Crystal & Case & Method & Remark & Vibrational zero-point correction to the product energy with respect to the infinitely separated reactants [eV] \\
\hline
(2×1) Si(100) with one hydrogen atom chemisorbed on each atom of the surface dimers & etch step (*Si)2(*SiH)SiH + HCl(g) → (*Si)2SiHCl + *SiH2 (HCl breaking the Si-Si dimer bond; doped with As; As in place of a subsurface Si, two bonds from the site), 1.18 nm² slab model & r2SCAN+rVV10 & a state is metallic, and so sensitive to the k-mesh; for very heavy doping, and the dopant's effect is uncertain by about 0.1 eV & 0.07 \\